Compound; Symmetry; Functional; Energy above hull [meV/atom]; Density [g/cm³]
monoclinic Br4RbU; C2/c; r²SCAN+U; 71; 4.82